Calculated properties

We ran r2SCAN+rVV10 on adsorbed MoCl<sub>5</sub> on rutile TiO<sub>2</sub>(110) after chlorination to 2.6 terminal plus 2.6 bridging Cl per nm² (molecular adsorption, coverage 0.87 nm⁻²) and found that its shortest adsorbate–surface Mo–Cl distance is 2.56 Å, its shortest adsorbate–surface Cl–Ti distance is 2.51 Å and its largest Mo-Cl bond length change upon adsorption is 0.300 Å.